DFT results

formula	space group	case	functional	result
hexagonal Na₃P	-	-1% equibiaxial strain in (0001)	r²SCAN	calculated E_gap 0.99 eV
RbO₃I	R3m	-	SevenNet-0 (machine-learned potential)	c44 11.57 GPa; VRH Poisson's ratio 0.241; polycrystalline longitudinal sound velocity 2.878 km s⁻¹; S-wave velocity of the polycrystalline material 1.681 km s⁻¹; θD^el 204.6 K